First-principles data

* Pt2Si (space group I4/mmm), +0.5% uniaxial strain along [001]: CHGNet 0.3.0 (machine-learned potential) lowest optical phonon at the zone centre (negative if imaginary) 70.69 cm⁻¹
* Cs2FCl (space group R-3m): PET-MAD-S 1.6 (machine-learned potential) lowest optical phonon at the zone centre (negative if imaginary) 51.30 cm⁻¹
* ZrV2N3 (space group C2/m, monoclinic): MACE-MPA-0 (machine-learned potential) lowest optical phonon at the zone centre (negative if imaginary) -53.60 cm⁻¹
* NiAs-type scandium monotelluride (space group P6_3/mmc, hexagonal): PET-OMat-S (machine-learned potential) lowest optical phonon at the zone centre (negative if imaginary) 113.9 cm⁻¹